* Sn3Mg5 [P4/mmm, #123]: r2SCAN density of states within about 0.2 eV of the Fermi level 0.378 states/eV per atom
* CoLaMg2Ba [P4/mmm, #123]: LDA (VWN) density of states within about 0.2 eV of the Fermi level 0.771 states/eV per atom